Simulation summary

HSE06 on r2SCAN geometries predicts that an O atom (bonded to 2 Ga and 1 Zn; 3.09 Å from the defect) at interstitial H (charge -1; as H on metal; nearest metals Ga at 1.5 Å, Zn at 2.5 Å, In at 2.6 Å, Zn at 2.9 Å and In at 3.3 Å) in a-InGaZnO$_4$ obtained at a quenching rate of 270 K ps⁻¹ (remark: such values missed their lab check; a learned potential made the glass; usually not the lowest form at this charge) has a ¹⁷O QCC (C_Q) of 5.78 MHz.